First-principles data

[r²SCAN+SOC] PtZr2Si2 (P4/mbm, No. 127), (100) slab, 12.7 Å thick film: E_vac − E_F = 3.55 eV
[PBEsol] AgCaAsO4 (I-4, No. 82): total (electronic + ionic) dielectric constant = 7.9
[r²SCAN+D3(BJ)] GaIn3TeSe3 (R3m, No. 160), Sn_Ga center, sublattice concentration 1/4: lattice constant a = 4.076 Å, ⟨d⟩ from the doped site to its 4 NNs = 2.774 Å, relative variation of the volume per atom = 2.039 %
[HSE06] CuMgCa (P4/nmm, No. 129), (100) slab, 4.2 Å thick film (remark: doubtful: it includes the strain energy of another functional's geometry): surface energy γ = 0.69 J m-2